DFT results

With r2SCAN ΔSCF on r2SCAN+rVV10 geometries, we obtain for a surface Zn atom (bonded to 3 O, and to Cl of the adsorbate; 1.6 Å below the adsorbate-free surface's top heavy atom) beside reacted MoO2Cl2 (split into ClHMoO3 (with OH from the slab, with no bond to the surface) and Cl (on Zn)) on hydroxylated wurtzite ZnO(10-10) bearing terminal OH, bridging OH and H2O at 3.0, 3.0 and 3.0 per nm² respectively (coverage 0.75 × 10¹⁴ cm⁻²) (remark: its lab check passed, but had no case like this; other products may be lower) a Zn 2p3/2 binding energy shift relative to the substrate peak of 0.58 eV, an initial-state contribution to the substrate-referenced zinc 2p3/2 binding-energy shift of 0.44 eV and a final-state (screening) contribution to the Zn 2p3/2 binding energy shift from the substrate line of 0.14 eV.